formula & symmetry & system & theory & remark & result \\
\hline
CrMnAl2 & P4mm & - & vdW-DF & - & DOS within ~0.2 eV of EF 0.379 states/eV per atom; mean Fermi velocity ⟨vF⟩ 2.863 10⁵ m/s \\
CaScBi2 & R-3m & (10-10) surface, 12.2 Å thick layer & WC & doubtful & DOS within ~0.2 eV of EF 0.334 states/eV per atom \\